Calculations on Ca2MnTaO6 (space group P21/c) with r2SCAN+U yield an E_f of -3.09 eV atom⁻¹.
Calculations on C16H16N2O10Zn (space group P1, #1) with r2SCAN+rVV10 yield an E_f of -0.53 eV atom⁻¹.